## monoclinic Ba3Zn4Si2 [C2/m]
r2SCAN results
plasma frequency: 2.67 eV
√⟨v_F²⟩: 3.90 ×10⁵ m/s
interconnect figure of merit ρλ: 31.2 ×10⁻¹⁶ Ω m²
ħω_p,min: 1.44 eV
highest plasma frequency ω_p in any direction: 3.36 eV
product of bulk resistivity and mean free path (ρ_0λ) along the optimal axis: 22.8 ×10⁻¹⁶ Ω m²

## cubic Ni2AuIn [Fm-3m]
r2SCAN results
plasma frequency: 6.20 eV
√⟨v_F²⟩: 6.15 ×10⁵ m/s
interconnect figure of merit ρλ: 7.99 ×10⁻¹⁶ Ω m²

## orthorhombic ScGe2 [Cmcm]
r2SCAN results
plasma frequency: 5.55 eV
√⟨v_F²⟩: 7.71 ×10⁵ m/s
interconnect figure of merit ρλ: 13.1 ×10⁻¹⁶ Ω m²
ħω_p,min: 4.20 eV
highest plasma frequency ω_p in any direction: 6.62 eV
product of bulk resistivity and mean free path (ρ_0λ) along the optimal axis: 9.65 ×10⁻¹⁶ Ω m²

## Ag2Zn7Al2 [C2/m]
r2SCAN results
plasma frequency: 6.12 eV
√⟨v_F²⟩: 10.1 ×10⁵ m/s
interconnect figure of merit ρλ: 14.2 ×10⁻¹⁶ Ω m²
ħω_p,min: 5.50 eV
highest plasma frequency ω_p in any direction: 6.75 eV
product of bulk resistivity and mean free path (ρ_0λ) along the optimal axis: 11.4 ×10⁻¹⁶ Ω m²

## Pt8ZnB2 [C2/m]
r2SCAN results
plasma frequency: 3.93 eV
√⟨v_F²⟩: 4.38 ×10⁵ m/s
interconnect figure of merit ρλ: 15.6 ×10⁻¹⁶ Ω m²
ħω_p,min: 3.75 eV
highest plasma frequency ω_p in any direction: 4.06 eV
product of bulk resistivity and mean free path (ρ_0λ) along the optimal axis: 14.4 ×10⁻¹⁶ Ω m²

## orthorhombic VRu2Rh5 [Fmm2]
r2SCAN results
plasma frequency: 4.57 eV
√⟨v_F²⟩: 3.14 ×10⁵ m/s
interconnect figure of merit ρλ: 8.48 ×10⁻¹⁶ Ω m²
ħω_p,min: 3.85 eV
highest plasma frequency ω_p in any direction: 5.14 eV
product of bulk resistivity and mean free path (ρ_0λ) along the optimal axis: 7.33 ×10⁻¹⁶ Ω m²

## tetragonal Fe6RhPt [P4/mmm]
r2SCAN results
plasma frequency: 5.38 eV
√⟨v_F²⟩: 5.56 ×10⁵ m/s
interconnect figure of merit ρλ: 13.1 ×10⁻¹⁶ Ω m²
ħω_p,min: 5.28 eV
highest plasma frequency ω_p in any direction: 5.43 eV
product of bulk resistivity and mean free path (ρ_0λ) along the optimal axis: 11.9 ×10⁻¹⁶ Ω m²

## Ti3VNi2 [Pmma]
r2SCAN results
plasma frequency: 2.08 eV
√⟨v_F²⟩: 1.64 ×10⁵ m/s
interconnect figure of merit ρλ: 20.8 ×10⁻¹⁶ Ω m²
ħω_p,min: 1.82 eV
highest plasma frequency ω_p in any direction: 2.35 eV
product of bulk resistivity and mean free path (ρ_0λ) along the optimal axis: 16.3 ×10⁻¹⁶ Ω m²

## orthorhombic Y4InAlO [Cmcm]
r2SCAN results
plasma frequency: 1.40 eV
√⟨v_F²⟩: 3.00 ×10⁵ m/s
interconnect figure of merit ρλ: 81.4 ×10⁻¹⁶ Ω m²
ħω_p,min: 1.27 eV
highest plasma frequency ω_p in any direction: 1.59 eV
product of bulk resistivity and mean free path (ρ_0λ) along the optimal axis: 67.5 ×10⁻¹⁶ Ω m²

## orthorhombic Mg2Rh3Sb [Cmmm]
r2SCAN results
plasma frequency: 3.97 eV
√⟨v_F²⟩: 4.82 ×10⁵ m/s
interconnect figure of merit ρλ: 18.2 ×10⁻¹⁶ Ω m²
ħω_p,min: 3.05 eV
highest plasma frequency ω_p in any direction: 4.40 eV
product of bulk resistivity and mean free path (ρ_0λ) along the optimal axis: 13.8 ×10⁻¹⁶ Ω m²

## orthorhombic Mg2Rh3Sn [Cmmm]
r2SCAN results
plasma frequency: 4.58 eV
√⟨v_F²⟩: 6.88 ×10⁵ m/s
interconnect figure of merit ρλ: 17.9 ×10⁻¹⁶ Ω m²
ħω_p,min: 4.49 eV
highest plasma frequency ω_p in any direction: 4.70 eV
product of bulk resistivity and mean free path (ρ_0λ) along the optimal axis: 16.5 ×10⁻¹⁶ Ω m²

## orthorhombic ZrNb2Ru3 [Cmmm]
r2SCAN results
plasma frequency: 4.88 eV
√⟨v_F²⟩: 3.94 ×10⁵ m/s
interconnect figure of merit ρλ: 9.20 ×10⁻¹⁶ Ω m²
ħω_p,min: 3.67 eV
highest plasma frequency ω_p in any direction: 5.42 eV
product of bulk resistivity and mean free path (ρ_0λ) along the optimal axis: 7.27 ×10⁻¹⁶ Ω m²

## TcBe8Al3 [P3m1]
r2SCAN results
plasma frequency: 3.13 eV
√⟨v_F²⟩: 4.14 ×10⁵ m/s
interconnect figure of merit ρλ: 22.9 ×10⁻¹⁶ Ω m²
ħω_p,min: 1.82 eV
highest plasma frequency ω_p in any direction: 3.61 eV
product of bulk resistivity and mean free path (ρ_0λ) along the optimal axis: 17.9 ×10⁻¹⁶ Ω m²

## hexagonal Zr5Ge4 [P6_3/mcm]
r2SCAN results
plasma frequency: 3.01 eV
√⟨v_F²⟩: 3.92 ×10⁵ m/s
interconnect figure of merit ρλ: 22.6 ×10⁻¹⁶ Ω m²
ħω_p,min: 2.42 eV
highest plasma frequency ω_p in any direction: 3.94 eV
product of bulk resistivity and mean free path (ρ_0λ) along the optimal axis: 14.7 ×10⁻¹⁶ Ω m²

## tetragonal Y2Pd3PtAl4 [P-4m2]
r2SCAN results
plasma frequency: 4.94 eV
√⟨v_F²⟩: 5.19 ×10⁵ m/s
interconnect figure of merit ρλ: 11.2 ×10⁻¹⁶ Ω m²
ħω_p,min: 3.98 eV
highest plasma frequency ω_p in any direction: 5.36 eV
product of bulk resistivity and mean free path (ρ_0λ) along the optimal axis: 9.34 ×10⁻¹⁶ Ω m²

## FeNi5Al4 [P4/mmm]
r2SCAN results
plasma frequency: 5.73 eV
√⟨v_F²⟩: 5.36 ×10⁵ m/s
interconnect figure of merit ρλ: 8.83 ×10⁻¹⁶ Ω m²
ħω_p,min: 5.18 eV
highest plasma frequency ω_p in any direction: 5.98 eV
product of bulk resistivity and mean free path (ρ_0λ) along the optimal axis: 7.88 ×10⁻¹⁶ Ω m²

## orthorhombic CaLaNi2Al4 [Amm2]
r2SCAN results
plasma frequency: 3.58 eV
√⟨v_F²⟩: 3.96 ×10⁵ m/s
interconnect figure of merit ρλ: 16.7 ×10⁻¹⁶ Ω m²
ħω_p,min: 3.24 eV
highest plasma frequency ω_p in any direction: 4.16 eV
product of bulk resistivity and mean free path (ρ_0λ) along the optimal axis: 13.2 ×10⁻¹⁶ Ω m²

## CuAu [Imma]
r2SCAN results
plasma frequency: 7.34 eV
√⟨v_F²⟩: 10.6 ×10⁵ m/s
interconnect figure of merit ρλ: 10.3 ×10⁻¹⁶ Ω m²
ħω_p,min: 7.26 eV
highest plasma frequency ω_p in any direction: 7.45 eV
product of bulk resistivity and mean free path (ρ_0λ) along the optimal axis: 10.1 ×10⁻¹⁶ Ω m²

## trigonal TiVInC [P-3m1]
r2SCAN results
plasma frequency: 2.59 eV
√⟨v_F²⟩: 2.56 ×10⁵ m/s
interconnect figure of merit ρλ: 22.0 ×10⁻¹⁶ Ω m²
ħω_p,min: 1.62 eV
highest plasma frequency ω_p in any direction: 2.96 eV
product of bulk resistivity and mean free path (ρ_0λ) along the optimal axis: 16.3 ×10⁻¹⁶ Ω m²

## trigonal MnAuSn2 [P-3m1]
r2SCAN results
plasma frequency: 4.99 eV
√⟨v_F²⟩: 7.54 ×10⁵ m/s
interconnect figure of merit ρλ: 15.9 ×10⁻¹⁶ Ω m²
ħω_p,min: 4.12 eV
highest plasma frequency ω_p in any direction: 5.37 eV
product of bulk resistivity and mean free path (ρ_0λ) along the optimal axis: 13.9 ×10⁻¹⁶ Ω m²

## tetragonal Cu12GeSi3 [P4/mmm]
r2SCAN results
plasma frequency: 7.66 eV
√⟨v_F²⟩: 9.76 ×10⁵ m/s
interconnect figure of merit ρλ: 8.51 ×10⁻¹⁶ Ω m²
ħω_p,min: 7.61 eV
highest plasma frequency ω_p in any direction: 7.68 eV
product of bulk resistivity and mean free path (ρ_0λ) along the optimal axis: 8.32 ×10⁻¹⁶ Ω m²

## ScMgAg3 [Cmcm]
r2SCAN results
plasma frequency: 4.46 eV
√⟨v_F²⟩: 5.15 ×10⁵ m/s
interconnect figure of merit ρλ: 14.0 ×10⁻¹⁶ Ω m²
ħω_p,min: 2.93 eV
highest plasma frequency ω_p in any direction: 5.05 eV
product of bulk resistivity and mean free path (ρ_0λ) along the optimal axis: 11.0 ×10⁻¹⁶ Ω m²

## Ca3In8 [C2/m]
r2SCAN results
plasma frequency: 5.23 eV
√⟨v_F²⟩: 7.96 ×10⁵ m/s
interconnect figure of merit ρλ: 15.5 ×10⁻¹⁶ Ω m²
ħω_p,min: 4.00 eV
highest plasma frequency ω_p in any direction: 5.75 eV
product of bulk resistivity and mean free path (ρ_0λ) along the optimal axis: 12.7 ×10⁻¹⁶ Ω m²

## hexagonal Sc3In [P63/mmc]
r2SCAN results
plasma frequency: 2.33 eV
√⟨v_F²⟩: 2.51 ×10⁵ m/s
interconnect figure of merit ρλ: 24.9 ×10⁻¹⁶ Ω m²
ħω_p,min: 2.30 eV
highest plasma frequency ω_p in any direction: 2.37 eV
product of bulk resistivity and mean free path (ρ_0λ) along the optimal axis: 24.7 ×10⁻¹⁶ Ω m²

## Ag2Au8Ge [P4/mmm]
r2SCAN results
plasma frequency: 7.16 eV
√⟨v_F²⟩: 10.6 ×10⁵ m/s
interconnect figure of merit ρλ: 10.5 ×10⁻¹⁶ Ω m²
ħω_p,min: 7.00 eV
highest plasma frequency ω_p in any direction: 7.25 eV
product of bulk resistivity and mean free path (ρ_0λ) along the optimal axis: 10.2 ×10⁻¹⁶ Ω m²

## rhombohedral Ba2PdZnAl6 [R-3m]
r2SCAN results
plasma frequency: 3.65 eV
√⟨v_F²⟩: 6.61 ×10⁵ m/s
interconnect figure of merit ρλ: 25.1 ×10⁻¹⁶ Ω m²
ħω_p,min: 3.25 eV
highest plasma frequency ω_p in any direction: 3.84 eV
product of bulk resistivity and mean free path (ρ_0λ) along the optimal axis: 22.6 ×10⁻¹⁶ Ω m²

## rhombohedral Ca3La5Se8 [R-3m]
r²SCAN+rVV10 results
plasma frequency: 3.26 eV
√⟨v_F²⟩: 5.06 ×10⁵ m/s
interconnect figure of merit ρλ: 25.0 ×10⁻¹⁶ Ω m²
ħω_p,min: 3.00 eV
highest plasma frequency ω_p in any direction: 3.38 eV
product of bulk resistivity and mean free path (ρ_0λ) along the optimal axis: 23.5 ×10⁻¹⁶ Ω m²

## orthorhombic SrMg5Sn3 [Cmcm]
r2SCAN results
plasma frequency: 1.19 eV
√⟨v_F²⟩: 4.22 ×10⁵ m/s
interconnect figure of merit ρλ: 151 ×10⁻¹⁶ Ω m²
ħω_p,min: 0.91 eV
highest plasma frequency ω_p in any direction: 1.45 eV
product of bulk resistivity and mean free path (ρ_0λ) along the optimal axis: 109 ×10⁻¹⁶ Ω m²

## MgTiIr2 [P4/mmm]
r2SCAN results
plasma frequency: 2.22 eV
√⟨v_F²⟩: 4.08 ×10⁵ m/s
interconnect figure of merit ρλ: 50.1 ×10⁻¹⁶ Ω m²
ħω_p,min: 0.93 eV
highest plasma frequency ω_p in any direction: 2.63 eV
product of bulk resistivity and mean free path (ρ_0λ) along the optimal axis: 35.9 ×10⁻¹⁶ Ω m²

## cubic ScRh3B [Pm-3m]
r2SCAN results
plasma frequency: 3.60 eV
√⟨v_F²⟩: 3.15 ×10⁵ m/s
interconnect figure of merit ρλ: 12.4 ×10⁻¹⁶ Ω m²

## hexagonal Sc6RuIn2 [P-62m]
r2SCAN results
plasma frequency: 2.43 eV
√⟨v_F²⟩: 2.22 ×10⁵ m/s
interconnect figure of merit ρλ: 23.5 ×10⁻¹⁶ Ω m²
ħω_p,min: 1.51 eV
highest plasma frequency ω_p in any direction: 3.63 eV
product of bulk resistivity and mean free path (ρ_0λ) along the optimal axis: 12.6 ×10⁻¹⁶ Ω m²

## orthorhombic CaIn4Sn [Cmcm]
r2SCAN results
plasma frequency: 5.82 eV
√⟨v_F²⟩: 8.43 ×10⁵ m/s
interconnect figure of merit ρλ: 13.2 ×10⁻¹⁶ Ω m²
ħω_p,min: 5.23 eV
highest plasma frequency ω_p in any direction: 6.21 eV
product of bulk resistivity and mean free path (ρ_0λ) along the optimal axis: 11.8 ×10⁻¹⁶ Ω m²